At the r²SCAN+rVV10 level, wurtzite Al0.75Sc0.25N with Si on 6.25% of the cation sites and compensating vacancies on 2.08% of the cation sites ((0001) film at +1% biaxial strain, one quasi-random Al32Sc12Si3N48 cell, lowest unconstrained path found for polarization reversal in 48 formula units) (remark: not checked against measurements) shows a switching barrier of 63.4 meV per formula unit.

According to r²SCAN+rVV10, polar Pca2₁ ZrO2 with cation-site Y and anion-site Cl fractions of 3.12% and 1.56% respectively (stress-free cell, one SQS of composition Zr31YO63Cl, uniform +P to -P reversal, polar ↔ spacer layers) (remark: not checked against measurements; the band's highest image may be no saddle; another path to the same state is lower) has a switching barrier of 98.4 meV per formula unit.

According to r²SCAN+rVV10, Ho-substituted polar orthorhombic HfO2 with Ho on 6.25% of cation sites and 1.56% of the O sites vacant to compensate it (stress-free, one Hf30Ho2O63 SQS, most favourable unconstrained ferroelectric reversal path identified in a cell of 32 f.u.) (remark: not checked against measurements) has a switching barrier of 50.9 meV per formula unit.

At the r²SCAN level, wurtzite AlN with Sr on 4.17% of the cation sites and Hf on 4.17% of the cation sites (stress-free, one quasi-random Al44Sr2Hf2N48 cell, uniform polarization reversal through the layered hexagonal structure) (remark: not checked against measurements) shows a switching barrier of 248.2 meV per formula unit, an energy of the reversed state relative to the start, with the dopants left in place of 12.4 meV per formula unit and a spontaneous polarization (half the charge switched along c) of 128.1 μC/cm².

At the r²SCAN level, polar Pca2₁ ZrO2 with cation-site Al and anion-site H fractions of 3.12% and 1.56% respectively (stress-free, one Zr31AlO63H SQS, most favourable unconstrained ferroelectric reversal path identified in a cell of 32 f.u.) (remark: not checked against measurements) shows a switching barrier of 31.4 meV per formula unit.

According to PBEsol, Eu-substituted polar orthorhombic ZrO2 with Eu on 6.25% of cation sites and 1.56% of the O sites vacant to compensate it (zero stress, one Zr30Eu2O63 SQS supercell, coherent switching, oxygen moving across the cation planes, Pbcm pathway) (remark: not checked against measurements) has a switching barrier of 146.9 meV per formula unit, an energy of the reversed state relative to the start, with the dopants left in place of 16.0 meV per formula unit and a spontaneous polarization (half the charge switched along c) of 67.5 μC/cm².

At the PBEsol level, Zn-substituted polar orthorhombic Hf0.5Zr0.5O2 with Zn on 3.12% of cation sites and 1.56% of the O sites vacant to compensate it ((001) film, equibiaxial strain +2%, one SQS realization (Zr16Hf15ZnO63), lowest unconstrained path found for polarization switching in 32 f.u.) (remark: not checked against measurements; the path passes a structure below both polar states; its saddle is one of uniform reversal) shows a switching barrier of 15.4 meV per formula unit.

According to r²SCAN+rVV10, wurtzite AlN co-doped with Zn (8.33% of cation sites) and Hf (8.33% of cation sites) ((0001) film, equibiaxial strain +1%, one SQS realization (Al40Zn4Hf4N48), lowest unconstrained path found for polarization switching in 48 f.u.) (remark: not checked against measurements) has a switching barrier of 77.6 meV per formula unit.

At the HSE06 on r²SCAN+rVV10 geometries level, Mg-substituted polar orthorhombic Hf0.5Zr0.5O2 with Mg on 6.25% of cation sites and 3.12% of the O sites vacant to compensate it ((001) film, equibiaxial strain +2%, one SQS realization (Hf15Zr15Mg2O62), lowest unconstrained path found for polarization switching in 32 f.u.) (remark: not checked against measurements) shows a switching barrier of 17.5 meV per formula unit.

At the r²SCAN+rVV10 level, wurtzite AlN with Zn on 16.7% of the cation sites and Si on 16.7% of the cation sites ((0001) film at -2% biaxial strain, one quasi-random Al32Zn8Si8N48 cell, lowest unconstrained path found for polarization reversal in 48 formula units) (remark: not checked against measurements) shows a switching barrier of 97.4 meV per formula unit.

According to r²SCAN+rVV10, polar orthorhombic (Pca21) HfO2 with La on 6.25% of the cation sites and compensating vacancies on 1.56% of the O sites, with the dopants filling adjacent cation planes in turn, normal to the polar phase's b axis (Hf30La2O63 cell at zero stress, most favorable ferroelectric switching path found without constraints in 32 formula units) (remark: not checked against measurements) has a switching barrier of 53.2 meV per formula unit.

According to PBEsol, HfO2:(Al,V) in the polar Pca2₁ phase, on 3.12% and 3.12% of cation sites respectively (stress-free, one Hf30AlVO64 SQS, most favourable unconstrained ferroelectric reversal path identified in a cell of 32 f.u.) (remark: not checked against measurements) has a switching barrier of 38.9 meV per formula unit.